{"compound": "H in fcc Cu (at the Σ7 (321)[1̄11] STGB)", "system": "segregant areal density 1.05 nm^-2", "method": "RPBE", "remark": "the same calculation in r2SCAN missed its lab check", "ΔE_seg of the lowest-energy segregation site vs. the most stable bulk Cu site (negative = favourable) [eV]": -0.12}